hydroxylated monoclinic HfO$_2$(001) surface (7.6 bridging OH/nm²), surface Hf atom (bonded to 6 O, and to O of the adsorbate; 1.1 Å below the adsorbate-free surface's top heavy atom) beside the adsorbed product of the step O-H* + MoO2Cl2 → O-MoO2Cl* + HCl, adsorbate coverage of 0.95 per nm² by HSE06 ΔSCF on r2SCAN+rVV10 geometries (remark: its lab check passed, but had no case like this; the product may have lower forms; less sure for a transition metal in a compound) → core-level Hf 4f7/2 binding-energy shift (relative to the substrate's own line) -0.14 eV
hydroxylated α-cristobalite SiO$_2$(101) (single silanols, 4.9 OH/nm²), Hf atom (in Br2H2HfN; bonded to N and 2 Br, and to 2 O of the surface) of the adsorbed product of the step O-HfBr3* + NH3 → O-HfBr2(NH2)* + HBr (earlier: HfBr4 binds at O-H and loses Br as HBr), adsorbate coverage of 0.61 per nm² by r2SCAN ΔSCF on r2SCAN+rVV10 geometries (remark: not checked against measurements; the product may have lower forms; less sure for a transition metal in a compound) → core-level Hf 4f7/2 binding-energy shift (relative to Hf bonded to 4 Br in gaseous HfBr4) -0.99 eV, initial-state part of the Hf 4f7/2 shift (relative to Hf bonded to 4 Br in gaseous HfBr4) -0.71 eV, final-state (screening) part of the Hf 4f7/2 shift (relative to Hf bonded to 4 Br in gaseous HfBr4) -0.28 eV